Task: estimate the rigid-ion Morse (force field) result for magnesium metastannate (MgSnO<sub>3</sub>) in R-3, #148 (R-3 ordered phase, 38% dissimilar pairs).
Answer: energy relative to the R-3 ordering with 25% unlike pairs 64.32 meV/atom